Within DD-r2SCAN, the (F_i–As_Si) defect complex in diamond cubic Si (net spin 0 μB at charge +2 and 1 μB at charge +1) (remark: one charge is never the lowest (negative U); the pair isn't bound at some charges; such barriers missed their lab check, and real ones can be far lower) is found to have a Marcus electron-capture barrier, q = +2 of 0.17 eV, a classical hole capture barrier at charge +1 from the configuration coordinate diagram of 0.11 eV and a Marcus activation energy for hole capture by the defect in charge state +1 of 0.32 eV.
Within HSE06, the (H_i–Ti_Hf) defect complex in monoclinic HfO2 in P21/c (net spin 1 μB at charge -2 and 2 μB at charge -3) (remark: the pair isn't bound at some charges; from an extrapolated curve; such barriers missed their lab check, and real ones can be far lower) is found to have a Marcus electron-capture barrier, q = -2 of 0.14 eV.
The Au_Hf defect in HfZrO4 in Pc (net spin 1 μB at charge 0 and 0 μB at charge -1) was studied in HISS (remark: such barriers missed their lab check, and real ones can be far lower), where its Marcus electron-capture barrier, q = 0 equals 2.21 eV.
O on C's site next to a vacancy of C in 4H-SiC in P63mc (on the hexagonal site of C and the quasi-cubic site of C, net spin 0 μB at charge +2 and 1 μB at charge +1) was studied in r²SCAN (remark: such barriers missed their lab check, and real ones can be far lower), where its Marcus electron-capture barrier, q = +2 equals 0.71 eV, its classical hole capture barrier at charge +1 from the configuration coordinate diagram equals 0.09 eV and its Marcus activation energy for hole capture by the defect in charge state +1 equals 0.05 eV.
Within r²SCAN, the N_O defect in cubic Y2O3 (net spin 1 μB at charge +4 and 2 μB at charge +3, in a metastable form at charge +3) (remark: it has rearranged away from the named sites; one charge is never the lowest (negative U); a lower electronic state was found; such barriers missed their lab check, and real ones can be far lower) is found to have a Marcus electron-capture barrier, q = +4 of 0.62 eV.
The (v_Al–C_N) defect complex in wurtzite AlN in P63mc (net spin 1 μB at charge +1 and 0 μB at charge 0, in a metastable form at charge +1) was studied in DD-r2SCAN (remark: it has rearranged away from the named sites; one charge is never the lowest (negative U); the same atoms are lower as another defect; such barriers missed their lab check, and real ones can be far lower), where its Marcus electron-capture barrier, q = +1 equals 2.41 eV.
Interstitial Ni in α-Al2O3 in R-3c (net spin 1 μB at charge +3 and 2 μB at charge +2) was studied in DD-r2SCAN (remark: the carrier changes its orbital on the way; such barriers missed their lab check, and real ones can be far lower), where its Marcus activation energy for hole capture by the defect in charge state +2 equals 0.04 eV.
Within HSE06, the Pd_In defect in zinc-blende InP (net spin 3 μB at charge 0 and 2 μB at charge -1) (remark: the spin is unsure; such barriers missed their lab check, and real ones can be far lower) is found to have a Marcus electron-capture barrier, q = 0 of 0.37 eV, a classical hole capture barrier at charge -1 from the configuration coordinate diagram of 0.51 eV and a Marcus activation energy for hole capture by the defect in charge state -1 of 0.38 eV.
The B_Si defect in Si2N2O in Cmc21 (net spin 1 μB at charge 0 and 0 μB at charge -1) was studied in DD-r2SCAN (remark: the carrier changes its orbital on the way; such barriers missed their lab check, and real ones can be far lower), where its Marcus activation energy for hole capture by the defect in charge state -1 equals 0.15 eV.
Within r²SCAN, the Co_La defect in hexagonal La2O3 (net spin 5 μB at charge +1 and 4 μB at charge 0) (remark: such barriers missed their lab check, and real ones can be far lower) is found to have a Marcus electron-capture barrier, q = +1 of 1.60 eV.
The C_i defect in monoclinic ZrO2 in P21/c (net spin 0 μB at charge +2 and 1 μB at charge +1) was studied in DD-r2SCAN (remark: one charge is never the lowest (negative U); such barriers missed their lab check, and real ones can be far lower), where its Marcus electron-capture barrier, q = +2 equals 0.04 eV.
The v_Cu defect in cuprite (Cu2O) (net spin 1 μB at charge 0 and 0 μB at charge -1, in a metastable form at charge 0) was studied in HSE06 (remark: such barriers missed their lab check, and real ones can be far lower), where its Marcus activation energy for hole capture by the defect in charge state -1 equals 0.22 eV.